First-principles data

## Hf3TiPt18In2 in I4mm
OFR2 results
remark: doubtful: it includes the strain energy of another functional's geometry
mixing energy relative to Ti2Pt9In and Hf2Pt9In in the P4/mmm structure: 2.705 meV per atom